With transition-state theory on r²SCAN+rVV10, we obtain for the reaction [CH3O]* + Ru(PhEt)(Et-chd) → [CH3O]Ru(PhEt)* + Et-chd (Ru(PhEt)(Et-chd) = (1-ethyl-1,4-cyclohexadiene)(ethylbenzene)ruthenium) at a full inhibitor layer of trimethoxy(propyl)silane (bound by Si(nPr)(OMe)3 → SiC5H13O2* + CH3O*; 1.7 per nm²) on TiN (100), bare (1.78 nm² cell, gas at 10 Pa) (remark: not checked against measurements; a spectator ligand has slipped on or left its metal; from a constrained structure, not a true saddle; its electronic state is in doubt; with estimated vibrations) an Arrhenius activation energy of the surface reaction starting from the adsorbed state at 250 °C of 2.37 eV, a log10 of the attempt frequency for reaction from the adsorbed state in s⁻¹ at 250 °C of 13.9 and a log10 of the surface reaction rate constant relative to the adsorbed state, k in s⁻¹, T = 250 °C of -8.9.
Calculations on the reaction MoOCl4 → MoOCl4* (with its Mo=O added across a bond of the surface's Si, which opens) on amorphous SiO<sub>2</sub> surface with a Si-CH<sub>3</sub> density of 4.1 nm⁻² (1.45 nm² cell, gas at 10 Pa) with transition-state theory on rev-vdW-DF2//r²SCAN+rVV10 (remark: this method missed its lab check on sticking probabilities; an unconfirmed saddle; may include the release of crowding strain; one patch of a glass that a learned potential made; the slab may have a lower form; with estimated vibrations) yield an Arrhenius activation energy of the surface reaction starting from the adsorbed state at 250 °C of 1.44 eV, a log10 of the surface reaction rate constant relative to the adsorbed state, k in s⁻¹, T = 250 °C of -1.2, a log10(k<sub>rev</sub>/s⁻¹) at 250 °C of 8.4 and a log10 of the site-normalized forward reaction rate in s⁻¹ at 250 °C, treating the reaction as irreversible of -10.0.